First-principles data

crystal, symmetry, case, theory, remark, result
ordered GaSe0.75S0.25, "P3m1, #156", "Pb_{Ga} center (site 3 of 4), 6.25% Pb doping", PBE+D3, "doubtful: the moment doesn't fit the electron count, so bands are partly filled on this k-mesh", total magnetic moment per cell 0.555 μ_B; maximum local spin moment 0.077 μ_B
B1 AlN, -, "Sn_{Al} center, site fraction 1/16", PBE, "doubtful: the moment doesn't fit the electron count, so bands are partly filled on this k-mesh", total magnetic moment per cell 0.594 μ_B; maximum local spin moment 0.120 μ_B
TiVO4, "Cmmm, #65", "neutral vanadium on the Ti site, supercell of 24 atoms", LDA, -, total magnetic moment per cell 4.992 μ_B; maximum local spin moment 0.956 μ_B
TiSiC2, "P3m1, #156", "Al_{Si} center (site 4 of 4), site fraction 1/12", r2SCAN, doubtful, total magnetic moment per cell 0.359 μ_B; maximum local spin moment 0.034 μ_B
fluorite-type SrF2, -, "Ag_{Sr} center, site fraction 1/8", r2SCAN, -, total magnetic moment per cell 1 μ_B; maximum local spin moment 0.624 μ_B
AlB2N3, "Cmc2_1, #36", "N_{i}^{0} center, supercell of 48 atoms", LDA, -, total magnetic moment per cell 1 μ_B; maximum local spin moment 0.420 μ_B
NaCl-type CaSe, -, "As_{Se} center, site fraction 1/16", LAK, -, total magnetic moment per cell 1 μ_B; maximum local spin moment 0.300 μ_B
B20 CoSi, -, "Al_{Si} center, site fraction 1/16", PBE, doubtful, total magnetic moment per cell 0.275 μ_B; maximum local spin moment 0.020 μ_B
molybdenite (MoS2), "P6_3/mmc, #194", "Fe_{Mo} center, site fraction 1/8", PBE+D3(BJ), -, total magnetic moment per cell 2.007 μ_B; maximum local spin moment 1.754 μ_B
ordered Sn0.5Si0.5O2, "Cmmm, #65", "Bi_{Sn} center, site fraction 1/4", PBE+D3, doubtful, total magnetic moment per cell 0.252 μ_B; maximum local spin moment 0.047 μ_B
GeSiO4, C2221, "Sb substituting for Si, 1 in 4", r2SCAN+D3(BJ), -, total magnetic moment per cell 1 μ_B; maximum local spin moment 0.229 μ_B
B3C6PN2, "P1, #1", "O_{N} center (site 2 of 2), site fraction 1/8", PBEsol, -, total magnetic moment per cell 1 μ_B; maximum local spin moment 0.226 μ_B
ordered W0.25Mo0.75S2, "P-6m2, #187", "Bi_{S} center (site 1 of 4), site fraction 1/24", PBE, doubtful, total magnetic moment per cell 0.495 μ_B; maximum local spin moment 0.091 μ_B
Ta2O5, "Cmmm, #65", "N_{O} center (site 2 of 3), 20% N doping", PBEsol, "doubtful: the moment doesn't fit the electron count, so bands are partly filled on this k-mesh", total magnetic moment per cell 0.806 μ_B; maximum local spin moment 0.469 μ_B
Cs2NaAlCl6, "Fm-3m, #225", "H_{i}^{0} center, supercell of 30 atoms", PBEsol, -, total magnetic moment per cell 1 μ_B; maximum local spin moment 0.206 μ_B
ordered In0.5Al0.5P, "R3m, #160", "V_{Al}^{0} center (site 2 of 4), supercell of 48 atoms", PBE, "doubtful: the moment doesn't fit the electron count, so bands are partly filled on this k-mesh", total magnetic moment per cell 1.363 μ_B; maximum local spin moment 0.223 μ_B
ordered Hf0.5Ti0.5O2, "Pmc2_1, #26", "V_{Hf}^{0} center, supercell of 24 atoms", SCAN, -, total magnetic moment per cell 2 μ_B; maximum local spin moment 0.861 μ_B
MgCr2O4, "I4_1/amd, #141", "V_{O}^{0} center, supercell of 28 atoms", PBEsol, -, total magnetic moment per cell 0.000 μ_B; maximum local spin moment 2.786 μ_B
Zn2SiO4, "I-42d, #122", "V_{Si}^{0} center, supercell of 28 atoms", PBEsol, -, total magnetic moment per cell 4 μ_B; maximum local spin moment 0.663 μ_B
SrCaAsI, "Pmm2, #25", "Ag_{Ca} center, (001) biaxial strain ε_∥ = +1% (ordered-cell indexing), 12.5% Ag", mBJ, -, total magnetic moment per cell 1 μ_B; maximum local spin moment 0.165 μ_B
GaAlO3, R-3, "neutral Al interstitial, 40-atom cell", PBEsol, -, total magnetic moment per cell 0.999 μ_B; maximum local spin moment 0.221 μ_B
K2GeF6, P-3, "neutral F interstitial, 27-atom cell", revTPSS, -, total magnetic moment per cell 1 μ_B; maximum local spin moment 0.594 μ_B
double perovskite Ba2MgWO6, "Fm-3m, #225", "Mg_{i}^{0} center, supercell of 30 atoms", PBEsol, doubtful, total magnetic moment per cell 0.459 μ_B; maximum local spin moment 0.176 μ_B
ZrPtS2Se2, -, "I_{S} center (next to 1 Pt and 2 Zr) in a sheet, 25% I doping", r2SCAN, -, total magnetic moment per cell 1 μ_B; maximum local spin moment 0.266 μ_B
YInN2, "Imm2, #44", "Cd_{Y} center (site 3 of 4), site fraction 1/8", r2SCAN+D3(BJ)-ATM, doubtful, total magnetic moment per cell 1 μ_B
ScIn3Al2N6, "P3m1, #156", "V_{N}^{0} center (next to 1 In and 3 Sc), supercell of 36 atoms", PBE, -, total magnetic moment per cell 1 μ_B; maximum local spin moment 0.118 μ_B
CaZn3O4, "Amm2, #38", "N_{O} center (next to 2 Ca and 2 Zn), 25% N doping", PBEsol, -, total magnetic moment per cell 1 μ_B; maximum local spin moment 0.575 μ_B
hexagonal Na3Bi, "P6_3/mmc, #194", "V_{Na}^{0} center, supercell of 24 atoms", PBEsol, doubtful, total magnetic moment per cell 0.210 μ_B; maximum local spin moment 0.023 μ_B
LaSc2S4I, "P4/mmm, #123", "V_{Sc}^{0} center, supercell of 32 atoms", PBEsol, doubtful, total magnetic moment per cell 0.000 μ_B; maximum local spin moment 0.000 μ_B
xenotime-type LuAsO4, -, "V_{As}^{0} center, supercell of 48 atoms", PBEsol, -, total magnetic moment per cell 1 μ_B; maximum local spin moment 0.265 μ_B
Ga2Al3P4As, Cm, "Pb substituting for Al (site 2 of 3), 1 in 9", PBEsol, doubtful, total magnetic moment per cell 0.245 μ_B; maximum local spin moment 0.031 μ_B
Si3Ge3N8, Pm, "Bi substituting for Ge (site 2 of 3), 1 in 6", PBEsol, doubtful, total magnetic moment per cell 0.500 μ_B; maximum local spin moment 0.091 μ_B